Al₄TeSeS₂ (R3m, #160) by PBE+D4 -> atomic volume 24.0 Å^3/atom